| crystal | space group | case | method | remark | Marcus-theory energy barrier to electron capture, initial charge +1 [eV] | Marcus-theory energy barrier to hole capture, initial charge 0 [eV] |
|---|---|---|---|---|---|---|
| diamond cubic Si | Fd-3m | In on Si's site next to interstitial Cr, net spin 4 μB at charge +1 and 5 μB at charge 0 | DD-r2SCAN | the carrier changes its orbital on the way; such barriers missed their lab check, and real ones can be far lower | 1.64 | 0.18 |